DFT results

Formula & Space group & Case & Functional & Remark & Local moment on the Ta atom (charge +1, in its PAW sphere) [μB] & Local moment on the Ta atom (charge 0, in its PAW sphere) [μB] & Local moment on the Ta atom (charge -1, in its PAW sphere) [μB] \\
\hline
MgSe$_{2}$Zn & P$\bar{4}$m2, no. 115 & point defect Ta$_{\mathrm{Zn}}$, ordered alloy & r2SCAN+rVV10 & the spin is unsure & 1.32 & 1.72 & 1.27 \\